Calculated properties

Compound & Space group & Case & Functional & Remark & Distance from the Ti atom to its nearest neighbour, O (charge +4) [Å] & Distance from the Ti atom to its nearest neighbour, O (charge +3) [Å] \\
\hline
WO$_3$ & P2$_1$/c & interstitial Ti atom (Ti$_\text{i}$) & DD-RSH-CAM & this charge state isn't settled & 1.94 & 1.92 \\